Computed values

Formula; Space group; Theory; Remark; Mixing energy relative to Be₅CdTe₆ and Mg₅CdTe₆ in the P31m structure [meV/atom]
monoclinic Mg₄BeCdTe₆; Cm, No. 8; LDA; doubtful: it includes the strain energy of another functional's geometry; 13.51